Calculated properties

At the r2SCAN level, Zn impurity at the Σ9 (221)[1-10] symmetric tilt grain boundary in face-centered cubic Rh (1 solute atom per 0.87 nm²) (remark: this method missed its lab check) shows a min E_seg vs. substitutional solute in bulk Rh (E_seg < 0: segregation favored) of -0.10 eV. At the r2SCAN level, Cr at the coincidence interface of Rh(111) with O-terminated α-quartz SiO2(0001) (substituting on the most compressed Rh site, one solute atom per 0.81 nm², matched at 13:4 surface cells, rotated by 13.9°, SiO2 strained by -1.5% and -1.5%) (remark: not checked against measurements; an idealized interface, with no sites tried inside the SiO2) shows an energy of the segregated solute minus that of the solute on a substitutional site in bulk Rh of -1.30 eV. According to r2SCAN, Nb at the Rh(111)/TiN(111) coincidence interface with Ti-terminated TiN (solute on the most compressed Rh site, one per 1.00 nm², 16:13 cell match, 13.9° rotation, TiN strain -0.4% and -0.4%) (remark: not checked against measurements; an idealized interface, with no sites tried inside the TiN) has an energy of the segregated solute minus that of the solute on a substitutional site in bulk Rh of 0.33 eV. According to r2SCAN, Ru solute at the CSL-matched Rh(111)‖Ti(0001) interface (substitution at the Rh site under greatest compression, one solute per 1.00 nm², 16:13 surface-cell ratio, relative rotation 13.9°, Ti under 1.6% and 1.6% strain) (remark: not checked against measurements; an idealized interface, with no sites tried inside the Ti; a lower structure may exist) has an energy of the segregated solute minus that of the solute on a substitutional site in bulk Rh of 0.13 eV. At the r2SCAN level, Ni at the Rh(111)/3C-SiC(111) coincidence interface with Si-terminated SiC (solute on the most compressed Rh site, one per 0.75 nm², 4:3 cell match, 30° rotation, SiC strain 0.7% and 0.7%) (remark: not checked against measurements; an idealized interface, with no sites tried inside the SiC) shows an energy of the segregated solute minus that of the solute on a substitutional site in bulk Rh of -0.11 eV. According to r2SCAN, interfacial Ag in the Rh(111)/Al2O3(0001) coincidence interface (alpha polymorph of Al2O3, Al-terminated) (solute on the most compressed Rh site, one per 0.75 nm², 3:1 cell match, 30° rotation, Al2O3 strain -2.2% and -2.2%) (remark: not checked against measurements; an idealized interface, with no sites tried inside the Al2O3; the cell's two interfaces act on each other across the thin layer; the host has moments that may be an artifact) has an energy of the segregated solute minus that of the solute on a substitutional site in bulk Rh of -0.35 eV. According to r2SCAN, Ru at the coincidence interface of Rh(111) with N-terminated WC-type TaN(0001) (one solute atom per 1.00 nm², matched at 16:13 surface cells, rotated by 13.9°, TaN strained by 1.5% and 1.5%) (remark: not checked against measurements; an idealized interface, with no sites tried inside the TaN) has a min E_seg vs. substitutional solute in bulk Rh (E_seg < 0: segregation favored) of -0.11 eV. At the RPBE+D4 level, the Rh(111)/double-layer graphene coincidence interface containing Ta (0.81 nm² per solute atom, 13:16 coincidence of surface unit cells, 13.9° in-plane rotation, strain in graphene of -1.6% and -1.6%) (remark: not checked against measurements; an idealized interface, with no sites tried inside the graphene; its dispersion energy is unsure; its electronic state is unsure) shows a min E_seg vs. substitutional solute in bulk Rh (E_seg < 0: segregation favored) of -0.54 eV. At the r2SCAN level, interfacial Nb in the Rh(111)/Si3N4(0001) coincidence interface (beta polymorph of Si3N4) (solute on an Rh site 0.8 Å from the interface, one per 1.56 nm², 25:3 cell match, 30° rotation, Si3N4 strain 2% and 2%) (remark: not checked against measurements; an idealized interface, with no sites tried inside the Si3N4) shows an energy of the segregated solute minus that of the solute on a substitutional site in bulk Rh of -0.37 eV.